DFT results

With GGA-PBEsol, we obtain for CdZn4S3Se2 (R3m, No. 160) a wavenumber of the lowest-lying optical phonon at the Brillouin zone centre (negative if imaginary) of 35.78 cm-1. With r²SCAN, we obtain for Cs2MnCl5Br (I4mm, No. 107) a wavenumber of the lowest-lying optical phonon at the Brillouin zone centre (negative if imaginary) of 49.73 cm-1. Calculations on the Ta-Cu-Sn compound TaCuSn (P63/mmc, No. 194) with HISS yield a wavenumber of the lowest-lying optical phonon at the Brillouin zone centre (negative if imaginary) of 70.21 cm-1. With r²SCAN, we obtain for Ba4Tl3InBi4 (Cm) a wavenumber of the lowest-lying optical phonon at the Brillouin zone centre (negative if imaginary) of 33.56 cm-1. With rev-vdW-DF2, we obtain for Rb4HCl2Br (P2/m, No. 10) a wavenumber of the lowest-lying optical phonon at the Brillouin zone centre (negative if imaginary) of 36.72 cm-1. With HSE06+D3, we obtain for TiAs2O6F2 (P-3, No. 147) a wavenumber of the lowest-lying optical phonon at the Brillouin zone centre (negative if imaginary) of 91.75 cm-1. Calculations on Hf2GeSiO8 (Cmm2, No. 35) with MACE-MPA-0 (machine-learned potential) yield a wavenumber of the lowest-lying optical phonon at the Brillouin zone centre (negative if imaginary) of 102.0 cm-1. Calculations on the Hf-W-Ga compound HfWGa (Imma, No. 74) with GGA-PBEsol yield a wavenumber of the lowest-lying optical phonon at the Brillouin zone centre (negative if imaginary) of 98.33 cm-1, a total EPC strength λ of 0.417 and an electron mean free path (EMFP) at 300 K of 5.039 nm. Calculations on CaCN2 (P63/mmc) with GGA-PBEsol yield a wavenumber of the lowest-lying optical phonon at the Brillouin zone centre (negative if imaginary) of 39.49 cm-1. Calculations on Ga2AlPSb2 (P3m1, No. 156) (+2% biaxial strain in the (10-10) plane, other dimensions held) with GGA-PBEsol yield a wavenumber of the lowest-lying optical phonon at the Brillouin zone centre (negative if imaginary) of 44.95 cm-1. With GGA-PBEsol, we obtain for the calcium niobium oxide CaNb2O6 (C2/m, No. 12) (+1% biaxial strain in the (001) plane, other dimensions held) a wavenumber of the lowest-lying optical phonon at the Brillouin zone centre (negative if imaginary) of 131.8 cm-1, a relative permittivity εr (electronic contribution, averaged over directions) of 4.261 and a directionally averaged long-wavelength refractive index of 2.064. When unstrained CaNb2O6 (fersmite, Pbcn) is measured, the refractive index is 2.07 (single crystal, least principal value). With PET-OMat-S (machine-learned potential), we obtain for the magnesium iron fluoride MgFeF6 (R-3, No. 148) (+0.8% biaxial strain in the (0001) plane) a wavenumber of the lowest-lying optical phonon at the Brillouin zone centre (negative if imaginary) of 100.7 cm-1. With PET-OMat-S (machine-learned potential), we obtain for ScIrGa2 (Cmcm) (-1.5% uniaxial strain along [010]) a wavenumber of the lowest-lying optical phonon at the Brillouin zone centre (negative if imaginary) of 77.11 cm-1. Calculations on Pb2SnSe2Te (P-3m1, No. 164) (+4.5% biaxial strain in the (10-10) plane, other dimensions held) with rev-vdW-DF2 yield a wavenumber of the lowest-lying optical phonon at the Brillouin zone centre (negative if imaginary) of -63.78 cm-1. Calculations on Mg3HgTe4 (P-43m) (at 2 GPa) with GGA-PBEsol yield a wavenumber of the lowest-lying optical phonon at the Brillouin zone centre (negative if imaginary) of 21.29 cm-1, a lattice thermal conductivity at 300 K, averaged over x, y and z of 1.338 W/(m·K) and a mean κ_lat of the monoisotopic crystal at T = 300 K of 1.350 W/(m·K). With GGA-PBEsol, we obtain for the La-Zn-Ga compound LaZnGa2 (R-3m, No. 166) a wavenumber of the lowest-lying optical phonon at the Brillouin zone centre (negative if imaginary) of 78.57 cm-1, a 300 K lattice-scattering resistivity in the basal plane of 25.66 μΩ-cm, a c-axis electron-phonon resistivity at 300 K of 31.57 μΩ-cm, a total EPC strength λ of 0.388 and an electron mean free path (EMFP) at 300 K of 7.690 nm. With HSE, we obtain for InGa2Al3Sb6 (P3m1) (at 3 GPa) a wavenumber of the lowest-lying optical phonon at the Brillouin zone centre (negative if imaginary) of 29.12 cm-1. Calculations on Ni3In (Pm-3m) (-1% uniaxial strain along [110]) with MACE-MPA-0 (machine-learned potential) yield a wavenumber of the lowest-lying optical phonon at the Brillouin zone centre (negative if imaginary) of 118.5 cm-1. Calculations on alpha-V2O5 (Pmmn) with r²SCAN yield a wavenumber of the lowest-lying optical phonon at the Brillouin zone centre (negative if imaginary) of 66.19 cm-1, a relative permittivity εr (electronic contribution, averaged over directions) of 5.007 and a directionally averaged long-wavelength refractive index of 2.237. In the lab, V2O5 (Pmmn) shows an electronic permittivity of 4 and a refractive index of 2.42. Calculations on the lanthanum gallium silicide La2GaSi (Pmc21, No. 26) with GGA-PBEsol yield a wavenumber of the lowest-lying optical phonon at the Brillouin zone centre (negative if imaginary) of 61.45 cm-1, a total EPC strength λ of 0.527 and an electron mean free path (EMFP) at 300 K of 2.347 nm. With PET-MAD-S 1.6 (machine-learned potential), we obtain for the silver mercury indium sulfide AgHg2InS4 (I-42m, No. 121) (+2% uniaxial strain along [001]) a wavenumber of the lowest-lying optical phonon at the Brillouin zone centre (negative if imaginary) of 16.89 cm-1. With r²SCAN, we obtain for the lithium tantalum fluoride LiTaF6 (Fm-3m, No. 225) a wavenumber of the lowest-lying optical phonon at the Brillouin zone centre (negative if imaginary) of -32.88 cm-1, a relative permittivity εr (electronic contribution, averaged over directions) of 1.988, a directionally averaged long-wavelength refractive index of 1.410 and a Δn (ne − no) of 0.000. With r²SCAN+D3(BJ), we obtain for InGa3Te2Se2 (R3m, No. 160) (-0.5% biaxial strain in the (0001) plane) a wavenumber of the lowest-lying optical phonon at the Brillouin zone centre (negative if imaginary) of 17.83 cm-1. With GGA-PBEsol, we obtain for the strontium platinum phosphide Sr2PtP (Amm2, No. 38) a wavenumber of the lowest-lying optical phonon at the Brillouin zone centre (negative if imaginary) of 61.20 cm-1, a total EPC strength λ of 0.458 and an electron mean free path (EMFP) at 300 K of 3.904 nm.